HSEsol gives monoclinic Mg2Bi2O7 in No. 12 a Debye temperature from elastic wave velocities of 281.3 K.
rev-vdW-DF2 gives BaPtInSn2 in Imm2 a Debye temperature from elastic wave velocities of 183.0 K.
MACE-MPA-0 (machine-learned potential) predicts that orthorhombic Ga4AlP3As2 in No. 44 has a Debye temperature from elastic wave velocities of 373.6 K.
DFT (PBEsol) gives trigonal ordered Ga0.625Al0.375Sb in No. 156 a Debye temperature from elastic wave velocities of 262.2 K.
DFT (PBEsol) gives cubic Y3FeSb in No. 221 a Debye temperature from elastic wave velocities of 241.8 K.
HSE12 predicts that tetragonal MgIn2ZrN4 in No. 121 has a Debye temperature from elastic wave velocities of 425.6 K.
PET-OMat-S+D3(BJ) (machine-learned potential) gives monoclinic ordered Ga0.5Al0.5Sb in No. 12 a Debye temperature from elastic wave velocities of 246.7 K.
DFT (PBEsol) gives cubic Na8Se3O in No. 221 a Debye temperature from elastic wave velocities of 264.1 K.
DFT (r2SCAN) gives Al3BN2P2 in P-4m2 a Debye temperature from elastic wave velocities of 840.0 K.
PET-OMat-S (machine-learned potential) gives rhombohedral ordered ScTe0.5Se0.5 in No. 160 a Debye temperature from elastic wave velocities of 315.6 K.
optB88-vdW gives monoclinic Cs2SrSn2Se4 in No. 12 a Debye temperature from elastic wave velocities of 147.7 K.
DFT (PBEsol) predicts that rhombohedral ordered Si0.5Ge0.125Sn0.375 in No. 160 has a Debye temperature from elastic wave velocities of 283.7 K.
DFT (PBEsol) predicts that monoclinic Tl3In2I5 in No. 12 has a Debye temperature from elastic wave velocities of 106.5 K.
DFT (PBEsol) gives tetragonal ordered In0.75Al0.25As in No. 121 a Debye temperature from elastic wave velocities of 264.2 K.
hybrid DFT (HSE06) gives rhombohedral CaAg2Ge in No. 166 a Debye temperature from elastic wave velocities of 209.9 K.
DFT (PBEsol) gives monoclinic ordered W0.625Mo0.375 in No. 6 a Debye temperature from elastic wave velocities of 378.1 K.
PET-OMAD-S (machine-learned potential) gives orthorhombic ordered InP0.8As0.2 in No. 44 a Debye temperature from elastic wave velocities of 277.9 K.
PET-OMAD-S (machine-learned potential) gives orthorhombic In3P2As in No. 25 a Debye temperature from elastic wave velocities of 268.5 K.
DFT (PBEsol) gives tetragonal NaCd2GaSe4 in No. 82 a Debye temperature from elastic wave velocities of 175.6 K.
DFT (PBEsol) predicts that monoclinic Zr6InGa2N3 in No. 12 has a Debye temperature from elastic wave velocities of 427.7 K.
hybrid DFT (HSE06) predicts that Rb4CdP2 in R-3m has a Debye temperature from elastic wave velocities of 149.4 K.
DFT (r2SCAN) gives InAlO3 in R-3 a Debye temperature from elastic wave velocities of 615.6 K.
DFT (PBEsol) gives LaPtCu2 in R3m a Debye temperature from elastic wave velocities of 230.9 K.
DFT (PBEsol) gives MgAgAsO4 in Cmcm a Debye temperature from elastic wave velocities of 398.4 K.
DFT (PBEsol) gives orthorhombic Ti3Ag2NiGaAl2 in No. 38 a Debye temperature from elastic wave velocities of 385.7 K.
DFT (PBEsol) gives monoclinic Pb7Se2Te5 in No. 12 a Debye temperature from elastic wave velocities of 188.9 K.
DFT (PBEsol) predicts that orthorhombic BiGaO3 in No. 26 has a Debye temperature from elastic wave velocities of 352.9 K.
hybrid DFT (HSE06) predicts that tetragonal MgSc2Cu in No. 123 has a Debye temperature from elastic wave velocities of 406.7 K.
DFT (PBEsol) predicts that marcasite-type FeSe2 in No. 58 has a Debye temperature from elastic wave velocities of 486.3 K. In experiments on FeSe2 (Pnnm), the Debye temperature is 366 K (calorimetric, low-temperature limit).
DFT (PBEsol) predicts that rhombohedral MgZnSeTe in No. 160 has a Debye temperature from elastic wave velocities of 222.5 K.
hybrid DFT (HSE06) gives orthorhombic Hf3ZrCN3 in No. 47 a Debye temperature from elastic wave velocities of 573.2 K.
hybrid DFT (HSE06) gives monoclinic Sr2SnSiGe in No. 6 a Debye temperature from elastic wave velocities of 246.8 K.